Calculated properties

Hg2Al7InSb8Te2 (Pm) / sX-LDA (remark: doubtful: it includes the strain energy of another functional's geometry) / excess enthalpy over a mechanical mixture of R3m HgIn4Sb4Te and R3m HgAl4Sb4Te 3.154 meV per atom